First-principles data

When orthorhombic HfMnCoPt intermetallic (Pmmm, #47) is calculated with optB86b-vdW, the calculated bandgap is 0.00 eV. When orthorhombic STe₂ (Fmm2, #42) is calculated with PBEsol+D3(BJ) (remark: doubtful: it includes the strain energy of another functional's geometry), the formation energy from the elements is 0.15 eV per atom. When orthorhombic palladium platinum sulfide (PdPtS₄) (Pca2₁, #29) is calculated with r2SCAN meta-GGA, the density of states within about 0.4 eV of the Fermi energy is 0.631 states/eV per atom. When orthorhombic CrBrI₂ (Ama2, #40) is calculated with HSE06 hybrid DFT (remark: not the ground state; doubtful: it includes the strain energy of another functional's geometry), the formation energy from the elements is -0.87 eV per atom. When monoclinic Mg₂Hg₄Se₄TeS (Cm, #8) is calculated with DFT (PBEsol) (remark: doubtful: the gap is so narrow that the bands may be crossed or inverted), the calculated smallest valence-to-conduction band gap at the same k-point is 0.064 eV. When trigonal lithium technetium fluoride (Li₂TcF₆) (P-3m1, #164) is calculated with DFT (PBEsol), the V/N is 16.6 Å³/atom. When rhombohedral ZnAl₄As₄S (R3m, #160) is calculated with MVS, the hole effective mass mh* harmonically averaged over directions is 0.407 m₀. When cubic U (Im-3m, #229) is calculated with r2SCAN meta-GGA, the density of states within about 0.2 eV of the Fermi energy is 3.088 states/eV per atom and the average Fermi velocity is 3.684 10⁵ m/s. When MoCoGe (Pnma) (at 6 GPa) is calculated with vdW-DF-C09, the density of states within about 0.4 eV of the Fermi energy is 0.889 states/eV per atom. When rhombohedral PbLaPSe (R3m, #160) is calculated with DFT (PBEsol), the V/N is 27.9 Å³/atom. When SrMoF6 (Fm-3m) is calculated with MS-B86bl, the formation energy from the elements is -2.89 eV per atom. When monoclinic magnesium rhodium silicide (MgRhSi₂) (P2₁/m, #11) is calculated with DFT (PBEsol) (remark: without LO-TO splitting), the top zone-centre optical mode is 440 cm^-1. When trigonal cesium molybdenum fluoride (Cs₂MoF₆) (P-3m1, #164) is calculated with DFT-LDA, the density of states within about 0.2 eV of the Fermi energy is 0.872 states/eV per atom, the DOS spin polarization near EF is 100 % and the maximum site-projected spin moment is 1.588 μ_B. When tetragonal titanium palladium silicide (TiPdSi₂) (P4/mmm, #123) (ε_biax = +1% in the (001) plane) is calculated with DFT (PBEsol), the density of states within about 0.2 eV of the Fermi energy is 0.474 states/eV per atom, the average Fermi velocity is 4.300 10⁵ m/s, the strain energy Es is 1.877 meV per atom and the mean in-plane stress (negative in compression) is 2.008 GPa. When hexagonal magnesium tungsten molybdenum nitride (Mg₂WMoN₄) (P-6m2, #187) is calculated with RPA@r2SCAN, the formation energy from the elements is -0.98 eV per atom. We ran SevenNet-l3i5+D3(BJ) (machine-learned potential) on triclinic Zn₂SnGeP₄ (P1, #1) and found that its energy difference ΔE with respect to the I-4 ordered configuration is 0.564 meV per atom.